According to TASK, interstitial-type O defect near the boundary of non-crystalline Al₂O₃ on non-crystalline InGa₃Zn₂O₈ (1.2 Å into the amorphous Al2O3 from interface 2, bonded to 1 Ga + 1 O + 1 Zn at charge +2, bonded to 2 Al + 1 Zn at charge -2) (remark: one site in one model; shallow levels aren't counted; includes a wider rearrangement of the stack) has a stable charge state at the a-InGa₃Zn₂O₈ VBM of 0.00 e and a thermodynamically stable charge state for EF at the a-InGa₃Zn₂O₈ CBM of -2 e. At the r2SCAN level, V_O with added N near the a-HfO₂/a-InGa₃Zn₂O₈ interface (in the amorphous InGa₃Zn₂O₈, 6.3 Å away from interface 1) (remark: one site in one model; shallow levels aren't counted) shows a stable charge state at the a-InGa₃Zn₂O₈ VBM of 1 e and a thermodynamically stable charge state for EF at the a-InGa₃Zn₂O₈ CBM of -1 e.